Computed values

We ran r2SCAN on A15 W3Si (Pm-3n) and found that its enthalpy of formation is -0.06 eV/atom.

We ran vdW-DF-cx on O₃PtZn (#161) and found that its cell volume per atom is 10.6 Å³ per atom.